Simulation summary

crystal & space group & case & method & remark & electron affinity [eV] \\
\hline
GaTeSiAs & P3m1, No. 156 & 2D sheet, 2 layers thick & r2SCAN+D4 & doubtful & 4.51 \\
CoSI & C2/m, No. 12 & 2D sheet, 1-layer-thick film & SCAN+rVV10 & - & 4.40 \\